DFT results

1. ruthenium (0001)/titanium dioxide (110) (rutile type): r2SCAN+rVV10 interfacial distance 1.77 Å
2. substitutional B on the Si site at the CoSi2(001)/Si(001) interface, sevenfold structure, 1.69 x 10^14 cm^-2: hybrid DFT (HSE06) (remark: another sort of site lies lower; the contact is strongly strained; an idealized interface; the same calculation in r2SCAN failed its lab check) energy on the substitutional site in the interior of Si relative to the main interface site 0.48 eV, energy for Si-site substitution in the third atomic layer of Si with respect to the main interfacial site 0.02 eV, E_rel (substitutional, Si atomic layer 2, main interface site = 0) 0.00 eV, energy on the Co site in the third CoSi2 atomic layer relative to the main interface site -0.89 eV, energy difference ΔE (Si site in the bulk-like region of CoSi2 minus main interfacial site) 1.21 eV
3. cubic PtAl (100)/rhombohedral gallium oxide (10-11) interface: r2SCAN+rVV10 d_min (film–substrate) 1.80 Å, dipole-induced potential shift at the interface -0.49 eV
4. orthorhombic titanium monosilicide (210)/cubic hafnium nitride (100) interface: r2SCAN+rVV10 work of separation per unit area 1.99 J m⁻², d_min (film–substrate) 2.17 Å, contact potential difference Φ(TiSi) − Φ(HfN) 2.29 eV
5. thallium (0001)/carbon (111) (diamond type): r2SCAN+rVV10 with HSE06 band edges n-type Schottky barrier height 3.76 eV
6. zirconium diboride deposited on gallium nitride (10-10): DFT (r2SCAN) interfacial energy per unit area (γ_int) 1.62 J m⁻²
7. Ni3Hf/a-ZrO2 interface: r2SCAN with HSE06 band edges (remark: a learned potential made the glass; doubtful) p-type Schottky barrier height 3.893 eV
8. platinum digermanide deposited on zinc oxide (10-10): r2SCAN with HSE06 band edges (remark: this method failed its lab check) n-type Schottky barrier height 0.22 eV, p-type Schottky barrier height 2.28 eV
9. I-42d MgSiAs2(110) on I-42d AgGaS2(110), fit 2: r2SCAN+rVV10 (remark: this method missed its lab check) barrier height for holes going from MgSiAs2 to AgGaS2 0.62 eV, barrier height for electrons going from AgGaS2 to MgSiAs2 0.49 eV
10. silicon/Ge0.8125Si0.1875 interface, strained to Si (001): HSE06 with spin–orbit coupling barrier height for electrons going from Si to Ge0.8125Si0.1875 0.298 eV, barrier height for holes going from Si to Ge0.8125Si0.1875 -0.850 eV, calculated band gap Eg of Si 1.123 eV, calculated band gap Eg of Ge0.8125Si0.1875 0.571 eV
11. rhombohedral cesium dichloroiodide (01-12)/orthorhombic OsAs2 (001) interface: r2SCAN+rVV10 work of separation per unit area 1.27 J m⁻², d_min (film–substrate) 2.40 Å, dipole-induced potential shift at the interface 1.67 eV
12. CoPt on amorphous SiO2: DFT (r2SCAN) (remark: a learned potential made the glass) gate electrode EWF 4.824 eV, metal work function after separation from the dielectric 4.994 eV, work per unit area to separate the interface without relaxation 0.586 J m⁻²